Calculated properties

Within GGA-PBEsol, cubic Rb2Pt (Fm-3m) is found to have an arithmetic mean of the Voigt and Reuss shear moduli of 6.91 GPa, an E_Hill of 18.06 GPa, an elastic stiffness coefficient c11 of 28.25 GPa, an elastic stiffness coefficient c12 of 9.28 GPa and an elastic stiffness coefficient c44 of 5.58 GPa.
Hf4Nb4InGa (Cmmm) was studied in HSE, where its calculated energy band gap equals 0.00 eV.
monoclinic ScSbO4 (P2/c) was studied in r²SCAN (remark: doubtful: two programs disagree under PBEsol), where its mh* (harmonic average over directions) equals 2.613 m_e.
Within PBEsol+DMFT, hexagonal Nb3Co2Ga3 (P-62m) is found to have a largest long-lived d-shell local moment in the paramagnetic state of 0.401 Bohr magnetons, a maximum short-time (τ = 0) d-shell moment of 1.743 Bohr magnetons and a quasiparticle mass enhancement of 1.436.
rhombohedral ZnInAsSe (R3m) (-0.5% (0001) biaxial strain) was studied in DFT-LDA (remark: doubtful: the result may owe much to the strain of another method's geometry), where its calculated energy band gap equals 0.00 eV.
cubic Ba2CrSbO6 (Fm-3m) was studied in GGA-PBEsol, where its formation energy from the elements equals -2.28 eV atom⁻¹.
TaCo2Cu (P4/mmm) was studied in r²SCAN, where its calculated energy band gap equals 0.00 eV.
Within GGA-PBEsol, RuCu2Al2 (Cm) is found to have a softest optical mode frequency at q = 0 (negative if unstable) of 136.3 cm^-1, an EPC constant λ of 0.281 and an average distance an electron travels between collisions at 300 K of 7.170 nm.